{"compound": "(0001)-oriented wurtzite Al0.67Sc0.33N between shorted (111)-oriented platinum electrodes", "system": "8 cation planes thick, ordered alloy with zigzag chains of the rarer cation, fcc Pt strained to fit the film, abrupt single-domain model, polarized from bottom to top, with one N vacancy in the layer of cation plane 3 from the bottom, one per 55 Å², neutral cell, planes counted from the interface that the polarization points away from", "method": "r²SCAN+rVV10", "remark": "not checked against measurements", "average Bader charge of the cations in cation plane 7 [e]": 2.23, "average Bader charge of the cations in cation plane 8 [e]": 2.18}